When a (1 0 -1) slab of Sb2Te3 [C2/m, No. 12] (terminated by Te over Sb, from the bulk band edges) is calculated with r²SCAN+rVV10, the conduction band minimum below the vacuum level is 4.28 eV.
When the (010) surface of Ag2GeO3 [P212121] (ending in Ag over O and AgGe, from the bulk band edges) is calculated with HSE, the conduction band minimum below the vacuum level is 5.49 eV.
We ran r²SCAN on the (21-30) surface of ScGaO3 [P63cm] (ending in half a plane of O over 0.5 Ga (out of ScGaO), half a plane of O, ScGa0.5O2 (out of ScGaO3) and ScGaO3, from the bulk band edges) and found that its conduction band minimum below the vacuum level is 2.73 eV.
We ran r²SCAN on a (2 0 1) slab of La5O2NS4 [C2/m, No. 12] (terminated by S over N, from the bulk band edges) and found that its conduction band minimum below the vacuum level is 3.03 eV.